Computed values

Calculations on CsIr4Al3Si (P4/nmm, tetragonal) with r²SCAN+rVV10 yield a ρ of 10.59 g/cm^3, an E_compound − E_competing phases of 32 meV atom⁻¹, an energy of cohesion of 6.05 eV atom⁻¹ and a density of states at the Fermi level of 0.24 per eV per atom.
With r²SCAN, we obtain for BaAu2SnSe4 (P422, tetragonal) a ρ of 6.95 g/cm^3, an E_compound − E_competing phases of 7 meV atom⁻¹ and an energy of cohesion of 3.62 eV atom⁻¹.
Calculations on TlCu4Ni2Se4 (C2/m, monoclinic) with r²SCAN yield a ρ of 7.28 g/cm^3, an energy of cohesion of 3.53 eV atom⁻¹ and a density of states at the Fermi level of 0.229 per eV per atom.
Calculations on Mg3Pd13Si2 (P4/mmm) with PBEsol yield a ρ of 9.31 g/cm^3, an E_compound − E_competing phases of 16 meV atom⁻¹ and a density of states at the Fermi level of 0.73 per eV per atom.
With r²SCAN, we obtain for BaGe4O9 (P321, trigonal) a ρ of 5.10 g/cm^3, an E_compound − E_competing phases of -35 meV atom⁻¹ and an energy of cohesion of 5.18 eV atom⁻¹. Experiment gives BaGe4O9 (hexagonal) a density of 5.09 g/cm³.
Calculations on Sr2MgO2Te (P4/mmm, tetragonal) with r²SCAN+rVV10 yield a ρ of 5.13 g/cm^3, an E_compound − E_competing phases of 86 meV atom⁻¹ and an energy of cohesion of 4.93 eV atom⁻¹.
With r²SCAN+U, we obtain for Mg2HfTiO6 (R3) a ρ of 5.68 g/cm^3 and an E_compound − E_competing phases of 32 meV atom⁻¹.
With r²SCAN+rVV10, we obtain for TlInTe (P-3m1) a ρ of 7.64 g/cm^3, an E_compound − E_competing phases of 40 meV atom⁻¹, an energy of cohesion of 2.79 eV atom⁻¹ and a density of states at the Fermi level of 0.22 per eV per atom.
Calculations on PdAu7 (I4/mmm, tetragonal) with r²SCAN yield a ρ of 17.95 g/cm^3, an E_compound − E_competing phases of -2 meV atom⁻¹, an energy of cohesion of 3.56 eV atom⁻¹ and a density of states at the Fermi level of 0.28 per eV per atom.
With r²SCAN+rVV10, we obtain for CsRbCu2TiO4 (Ima2, orthorhombic) a ρ of 4.68 g/cm^3, an E_compound − E_competing phases of 106 meV atom⁻¹ and an energy of cohesion of 4.77 eV atom⁻¹.
Calculations on Sc3WRu4 (P4/mmm, tetragonal) with r²SCAN yield a ρ of 9.42 g/cm^3, an energy of cohesion of 6.19 eV atom⁻¹ and a density of states at the Fermi level of 0.299 per eV per atom.
With r²SCAN, we obtain for Zr5Ge3 (I4/mcm, tetragonal) a ρ of 7.13 g/cm^3, an E_compound − E_competing phases of 56 meV atom⁻¹, an energy of cohesion of 5.83 eV atom⁻¹ and a density of states at the Fermi level of 0.50 per eV per atom. Experiment gives Zr5Ge3 (Mn5Si3 type, P63/mcm) a density of 7.29 g/cm³ (x-ray density).